Q: What does r2SCAN give for In3ZnMg12 (P4/mmm)?
A: The computed energy gap is 0.00 eV.

Q: What does r2SCAN give for Mo5Hg2O16 (P2/c)?
A: The hole effective mass at 4 degrees from the direction perpendicular to the bc plane is 2.4 m0, the hole effective mass along b is 2.8 m0 and the valence-band hole effective mass at an angle of 4° to c is 10 m0.